DFT results

[LDA] monolayer GeS in the SnS structure, at +2% strain along the armchair axis with the other axis held, in a form that is relaxed from a start with the two planes slid opposite ways, and the metals close together between the chalcogens, on the polar form's lattice (remark: not checked against measurements): energy relative to the polar phase = 88.69 meV per 4-atom cell
[HSE06] 4H-SiC, Pt substituting for Si (PtSi), 4H polytype, charge 0, spin 1, on the hexagonal site of Si, about Cs symmetry, nucleus: C with 4 Si at 1.88 to 1.89 Å, 4.76 Å from the atom with the most spin, mean of 4 alike (remark: the ground state is unsure): isotropic ¹³C hyperfine coupling constant = 6.98 MHz, dipolar ¹³C hyperfine coupling constant T (A∥ = a_iso + 2T) = 1.11 MHz, Voronoi spin population of the atom = 0.020 electrons, s-orbital spin population in the atom's PAW sphere = 0.003 electrons, PAW-sphere p spin population of the atom = 0.011 electrons